Simulation summary

compound; case; theory; remark; result
O_P-doped InAlP2 (P-4m2) at 6.25% site fraction, 1.4×10²¹ O/cm³; ordered-alloy model without spin-orbit coupling, periodic arrangement of neutral dopant atoms, undoped bulk r2SCAN cell dimensions; HSE06 on r2SCAN geometries; not checked against measurements; "energy of the conduction valley at 0.21 of the way from Γ to Z relative to the band edge (undoped host) 0.136 eV; change on doping in the energy of the conduction valley at 0.21 of the way from Γ to Z relative to the band edge 0.009 eV; energy of the conduction valley at R relative to the band edge (undoped host) 0.327 eV"
InAlP2:Ge (P-4m2, [Ge] = 3.4×10²⁰ cm⁻³, 3.12% of In sites); ordered-alloy model without spin-orbit coupling, periodic arrangement of neutral dopant atoms, undoped bulk r2SCAN cell dimensions; LAK on r2SCAN geometries; not checked against measurements; "energy of the conduction valley at 0.21 of the way from Γ to Z relative to the band edge (undoped host) 0.137 eV; change on doping in the energy of the conduction valley at 0.21 of the way from Γ to Z relative to the band edge 0.036 eV; energy of the conduction valley at R relative to the band edge (undoped host) 0.323 eV; change on doping in the energy of the conduction valley at R relative to the band edge 0.070 eV"
InAlP2:Si (P-4m2, [Si] = 3.4×10²⁰ cm⁻³, 3.12% of In sites); ordered-alloy model without spin-orbit coupling, periodic arrangement of neutral dopant atoms, undoped bulk r2SCAN cell dimensions; DFT (r2SCAN); not checked against measurements; "energy of the conduction valley at 0.21 of the way from Γ to Z relative to the band edge (undoped host) 0.133 eV; change on doping in the energy of the conduction valley at 0.21 of the way from Γ to Z relative to the band edge -0.062 eV; energy of the conduction valley at R relative to the band edge (undoped host) 0.264 eV; change on doping in the energy of the conduction valley at R relative to the band edge 0.019 eV"
InAlP2 (P-4m2) with Cd on 3.12% of the Al sites (3.4×10²⁰ cm⁻³); ordered alloy, periodic array of neutral dopants, at the undoped r2SCAN lattice, no spin-orbit coupling; TASK on r2SCAN geometries; not checked against measurements; "energy of the conduction valley at 0.21 of the way from Γ to Z relative to the band edge (undoped host) 0.109 eV; change on doping in the energy of the conduction valley at 0.21 of the way from Γ to Z relative to the band edge -0.007 eV; energy of the conduction valley at R relative to the band edge (undoped host) 0.103 eV; change on doping in the energy of the conduction valley at R relative to the band edge -0.012 eV"